Computed values

Task: estimate the DFT-LDA result for Ga5AlB2N8 [P3m1] (at 3 GPa).
Answer: calculated lowest direct band-gap energy E_dir 2.782 eV

Q: What does GGA-PBEsol give for Na₂Al₂SeS₃ [C2] (remark: without LO-TO splitting)?
A: The maximum zone-center phonon frequency (no LO-TO splitting) is 447 cm-1.

Q: What does r2SCAN meta-GGA give for Ca₄CdSn₂ [R3̄m]?
A: The atomic volume is 31.5 Å³ per atom.

Q: What does r2SCAN meta-GGA give for RuCu₃Al₄ [P4/mmm]?
A: The formation energy from the elements is -0.38 eV atom⁻¹.

Task: estimate the EAM (force field) result for W₂MoCo₂Ni₇ [C2/m] (-4.5% biaxial strain in the (010) plane).
Answer: atomic volume 12.4 Å³ per atom

Q: What does GGA-PBEsol give for MoAu3 [I4/mmm]?
A: The DOS near E_F (about ±0.2 eV) is 0.803 states/eV per atom, the Fermi velocity averaged over the Fermi surface is 2.610 10⁵ m/s, the near-E_F spin polarization is 37.96 % and the maximum spin magnetic moment on a single atom is 0.774 μ_B.

Q: What does PET-MAD-S 1.6 (machine-learned potential) give for Pb₄GeTe₅ [I4] (remark: without LO-TO splitting)?
A: The maximum zone-center phonon frequency (no LO-TO splitting) is 142 cm-1.

Q: What does PET-OMAD-S (machine-learned potential) give for Ga2In2B2AsSb5 [Pmm2] (at 3 GPa)?
A: The atomic volume is 24.1 Å³ per atom.

Q: What does MACE-MPA-0 (machine-learned potential) give for chalcopyrite ZnGeAs₂ (+1.6% uniaxial strain along [100])?
A: The strain-induced change in total energy is 0.941 meV/atom and the uniaxial tensile stress (negative in compression) is 0.812 GPa.

Q: What does HSE06 hybrid DFT give for C [C2/m] (-1% uniaxial strain along [100])?
A: The calculated band gap is 4.73 eV.
Measurements on unstrained C (phase not stated) find a band gap of 5.2 eV.

Q: What does DD-PBE0 give for B₂PAs [R3m] (-1.2% biaxial strain in the (10-10) plane)?
A: The calculated lowest direct band-gap energy E_dir is 3.469 eV.

Task: estimate the DFT-LDA result for C₁₀H₂₂MgN₄O₁₆P₄ [P1̄].
Answer: calculated band gap 4.30 eV

Task: estimate the GGA-PBEsol result for TiW₂Mo₄Al [R3m] (+2% uniaxial strain along [0001], other dimensions held).
Answer: DOS near E_F (about ±0.4 eV) 0.851 states/eV per atom, strain-induced change in total energy 6.453 meV/atom and uniaxial tensile stress (negative in compression) 6.977 GPa

Q: What does mBEEF give for Zr₂Pd₂InAs [I4̄2d]?
A: The formation energy from the elements is -0.89 eV atom⁻¹.

Q: What does r2SCAN meta-GGA give for Sc₄Rh₃Cu [P4/mmm]?
A: The atomic volume is 16.8 Å³ per atom.

Q: What does r2SCAN meta-GGA give for K4Ta3NbO12 [Im-3m]?
A: The atomic volume is 12.8 Å³ per atom.

Q: What does rVV10 give for VNi2Te6 [C2/m]?
A: The DOS near E_F (about ±0.2 eV) is 0.571 states/eV per atom, the near-E_F spin polarization is 26.91 % and the maximum spin magnetic moment on a single atom is 1.676 μ_B.

Task: estimate the DFT-LDA result for CaAgGe [P6₃/mmc].
Answer: formation energy from the elements -0.50 eV atom⁻¹

Q: What does MACE-MPA-0 (machine-learned potential) give for NaZrPO₅ [C2/c] (remark: without LO-TO splitting)?
A: The maximum zone-center phonon frequency (no LO-TO splitting) is 1038 cm-1.

Task: estimate the PET-MAD-S 1.6+D3(BJ) (machine-learned potential) result for KCoO₂ [R3̄m].
Answer: bulk modulus K 146 GPa

Task: estimate the GGA-PBEsol result for WAu₅Pd₂ [Fmmm].
Answer: atomic volume 16.1 Å³ per atom

Task: estimate the MS2 result for Sn₃S₄Te₂ [P3m1] (on the lattice of Zr3S4Te2).
Answer: DOS near E_F (about ±0.2 eV) 0.248 states/eV per atom

Q: What does r2SCAN meta-GGA give for Ti3Mo4 [I4/mmm] (at 5 GPa)?
A: The DOS near E_F (about ±0.2 eV) is 0.984 states/eV per atom.

Task: estimate the rev-vdW-DF2 result for PbS [Cmcm].
Answer: direction-averaged hole mass m_h (harmonic mean) 0.205 m0 and median of the energy distribution of optical transitions 3.000 eV
In experiments on PbS (Fm-3m), the hole mass is 0.1 m_e.

Q: What does HSE06 hybrid DFT give for SC16 GaAs [Pa-3] (-1% uniaxial strain along [110])?
A: The strain-induced change in total energy is 0.898 meV/atom and the uniaxial tensile stress (negative in compression) is -1.273 GPa.

Q: What does GGA-PBEsol give for TaNb3AsP3 [Cm] (-1.5% biaxial strain in the (001) plane)?
A: The DOS near E_F (about ±0.2 eV) is 0.138 states/eV per atom, the strain-induced change in total energy is 7.360 meV/atom and the average in-plane normal stress (+ tensile, − compressive) is -4.861 GPa.

Task: estimate the HSE06 hybrid DFT result for Eu₂MgZnAl₆ [C222] (-1.5% biaxial strain in the (100) plane).
Answer: atomic volume 21.5 Å³ per atom

Task: estimate the optB88-vdW result for MnFe4 [C2/m].
Answer: net magnetic moment μ 1.84 μB per atom

Q: What does PET-OMat-S (machine-learned potential) give for CaRuPb₂O₆ [R3̄] (+4.5% uniaxial strain along [1-100], other dimensions held)?
A: The strain-induced change in total energy is 11.02 meV/atom and the uniaxial tensile stress (negative in compression) is 5.053 GPa.

Task: estimate the PET-OMAD-S (machine-learned potential) result for HgZn2Te3 [Imm2].
Answer: formation energy from the elements -0.31 eV atom⁻¹

Task: estimate the HSE12s result for In5Ga3Bi8 [C2/m].
Answer: atomic volume 28.8 Å³ per atom

Task: estimate the HSE06 hybrid DFT result for Ga3AlNSb3 [R3m] (remark: doubtful: it includes the strain energy of another functional's geometry).
Answer: formation energy from the elements 0.01 eV atom⁻¹